First-principles data

## uncovered (111) face of In2O3 in its bixbyite form, surface In atom (bonded to 5 O, and to Cl of the adsorbate; 0.8 Å below the adsorbate-free surface's top heavy atom) beside reacted ZrCl4 (split into Cl3Zr (on In and O) and Cl (on In)), adsorbate coverage of 0.56 per nm²
r²SCAN on r²SCAN+rVV10 geometries results
remark: other products may be lower
initial-state Bader charge of In (no core hole): 1.90 e
Bader charge of In with the core hole (hole charge included): 2.31 e